First-principles data

hexagonal Ti<sub>2</sub>Nb<sub>3</sub>N<sub>5</sub> (P-6m2) by PET-OMat-S (machine-learned potential) => energy of formation -1.29 eV/atom
tetragonal Ga<sub>2</sub>AlNP<sub>2</sub> (I-4m2) by rSCAN => energy of formation -0.44 eV/atom
monoclinic Cs<sub>5</sub>RbCl<sub>2</sub>Br<sub>4</sub> (C2/m) by vdW-DF2 => energy of formation -2.14 eV/atom
orthorhombic KBiTi<sub>2</sub>O<sub>6</sub> (Pmm2) by DFT-r2SCAN => energy of formation -2.69 eV/atom
K2InLiTeSe (I212121) by DFT-HSE06 => energy of formation -0.86 eV/atom
rhombohedral MgHgZn<sub>2</sub>S<sub>4</sub> (R3m) by DFT-PBEsol => energy of formation -0.79 eV/atom
orthorhombic Y<sub>2</sub>AuGe (Amm2) by AM05 (remark: doubtful: it includes the strain energy of another functional's geometry) => energy of formation -0.89 eV/atom
tetragonal SrAg<sub>2</sub>Al<sub>2</sub> (I4/mmm) by PBEsol+D3 (remark: doubtful: it includes the strain energy of another functional's geometry) => energy of formation -0.28 eV/atom
cubic TaRu<sub>2</sub>Cu (Fm-3m) by DFT-HSE06 (remark: doubtful: it includes the strain energy of another functional's geometry) => energy of formation -0.17 eV/atom
orthorhombic Nb<sub>4</sub>TeSe (Imma) by SCAN+rVV10 => energy of formation -0.45 eV/atom
hexagonal Ti<sub>3</sub>Ir<sub>2</sub>NiZn<sub>3</sub> (P-62m) by DFT (LDA) (remark: doubtful: it includes the strain energy of another functional's geometry) => energy of formation -0.53 eV/atom
GeSbSe3 (R-3) by HSE06+D3(BJ) => energy of formation -0.27 eV/atom